C15H15N3O2 (P-1), pressurized to 3 GPa
functional: rVV10
longest distance from H to its first shell of neighbours: 1.101 Å
change in volume: -12.80 %

C28H24N2O4S4 (P-1), pressurized to 2 GPa
functional: r2SCAN+D3(BJ)
longest distance from H to its first shell of neighbours: 1.095 Å
change in volume: -9.748 %